DFT results

cubic AlN [F-43m, no. 216], (110) slab, 9.3 Å slab by DFT (r2SCAN) -> E_vac − E_VBM 5.8 eV; vs measured: AlN (P63mc): ionisation energy = 9.5 eV (air-exposed epitaxial film, unchanged after sputter and anneal, synchrotron ARUPS)
TiAuCu2 [P4/mmm, no. 123] by rVV10 -> calculated Eg 0.0 eV
MnVBi2 [P-3m1], (11-20) surface, 6.3 Å film by DFT (PBE) -> E_vac − EF 4.2 eV
zinc-blende CdS, Br atom occupying a S lattice site, on 1 of 16 sublattice sites by revPBE (remark: doubtful: it includes the strain energy of another functional's geometry) -> substitution energy E_sub 0.5 eV